Formula & Symmetry & Case & Theory & Migration barrier [eV] \\
\hline
Mg6PdO8 & Fm-3m & Mg migration by the vacancy mechanism, charge: 2, path: the easiest & HSE06 on a learned potential's paths & 0.87 \\